Simulation summary

1. orthorhombic Rb8Na4Bi3As (space group Imm2, no. 44): MACE-MPA-0 (machine-learned potential) G_Hill 6.33 GPa, VRH-averaged elastic modulus E 15.67 GPa, ω_max(Γ) of the simulation cell 137.8 cm^-1, ΔE_mix vs. P63/mmc Rb2NaBi and P63/mmc Rb2NaAs 7.665 meV per atom, isotropic Poisson ratio (VRH) 0.237, longitudinal wave velocity of the polycrystalline aggregate 2.294 km/s
2. rhombohedral RbNbCl6 (space group R-3, no. 148): PET-OMAD-S (machine-learned potential) G_Hill 4.49 GPa, VRH-averaged elastic modulus E 11.51 GPa, C11 12.20 GPa, C12 5.27 GPa, C13 5.96 GPa, C33 24.73 GPa
3. Ag2CdSiSeTe3 (space group Cm): DFT (PBEsol) G_Hill 14.89 GPa, VRH-averaged elastic modulus E 40.50 GPa, isotropic Poisson ratio (VRH) 0.360, longitudinal wave velocity of the polycrystalline aggregate 3.410 km/s, v_t (polycrystal) 1.595 km/s
4. trigonal Ti3W3Al2C4 (space group P3m1, no. 156): PET-OMat-S (machine-learned potential) G_Hill 112.6 GPa, VRH-averaged elastic modulus E 281.1 GPa, C11 315.7 GPa, C12 87.38 GPa, C13 139.9 GPa, C33 318.9 GPa
5. monoclinic TiTa2Te4 (space group C2/m, no. 12): PET-OMat-S (machine-learned potential) G_Hill 41.18 GPa, VRH-averaged elastic modulus E 102.6 GPa, isotropic Poisson ratio (VRH) 0.246, longitudinal wave velocity of the polycrystalline aggregate 3.676 km/s, v_t (polycrystal) 2.135 km/s, Debye temperature derived from elastic moduli 244.0 K
6. Al2GeS (space group I-42d): PET-OMat-S (machine-learned potential) G_Hill 33.88 GPa, VRH-averaged elastic modulus E 85.74 GPa, C11 89.91 GPa, C12 49.07 GPa, C13 43.37 GPa, C33 96.67 GPa
7. PdNi5Te6Se2 (space group R3m): MACE-MPA-0 (machine-learned potential) G_Hill 22.80 GPa, VRH-averaged elastic modulus E 62.20 GPa, ω_max(Γ) of the simulation cell 221.5 cm^-1, ΔE_mix vs. F-43m PdNi5Se8 and F-43m PdNi5Te8 9.929 meV per atom, isotropic Poisson ratio (VRH) 0.364, longitudinal wave velocity of the polycrystalline aggregate 3.821 km/s
8. tetragonal Pt7SnSb2 (space group I4/mmm, no. 139): PET-OMat-S (machine-learned potential) G_Hill 47.91 GPa, VRH-averaged elastic modulus E 130.8 GPa, C11 210.4 GPa, C12 152.4 GPa, C13 130.6 GPa, C33 208.9 GPa
9. Cu4AlGa3O8 (space group C2/m): SevenNet-l3i5 (machine-learned potential) G_Hill 58.38 GPa, VRH-averaged elastic modulus E 155.9 GPa, ω_max(Γ) of the simulation cell 719.0 cm^-1, ΔE_mix vs. P63/mmc CuAlO2 and P63/mmc CuGaO2 4.383 meV per atom, isotropic Poisson ratio (VRH) 0.335, longitudinal wave velocity of the polycrystalline aggregate 6.367 km/s
10. rhombohedral AcCuF6 (space group R-3m, no. 166): DFT (PBEsol) G_Hill 43.39 GPa, VRH-averaged elastic modulus E 114.6 GPa, C11 156.0 GPa, C12 78.50 GPa, C13 69.31 GPa, C33 219.5 GPa
11. hexagonal Zr6FeAs2 (space group P-62m, no. 189): PET-OMat-S (machine-learned potential) G_Hill 59.30 GPa, VRH-averaged elastic modulus E 152.1 GPa, C11 192.4 GPa, C12 76.39 GPa, C13 84.28 GPa, C33 174.3 GPa
12. orthorhombic Cd3Zn2S2Te3 (space group Imm2, no. 44): PET-OMAD-S (machine-learned potential) G_Hill 17.40 GPa, VRH-averaged elastic modulus E 46.88 GPa, isotropic Poisson ratio (VRH) 0.347, longitudinal wave velocity of the polycrystalline aggregate 3.677 km/s, v_t (polycrystal) 1.778 km/s, Debye temperature derived from elastic moduli 196.8 K